First-principles data

normal As–As bond in the vicinity of the In0.5Ga0.5As(001)/Al2O3 interface (In0.5Ga0.5As with As termination), 1.2 Å into the In0.5Ga0.5As from interface 1, the upper As-terminated (001) face of In0.5Ga0.5As against Al2O3, total charge +1, reaction: among the atoms of As-H-As, a step that breaks As-As and As-H and forms As-As, O-H and Al-O / HISS (remark: one path at one site in one model; the products have a lower arrangement; not checked against measurements) / total-energy change from initial to final state 2.32 eV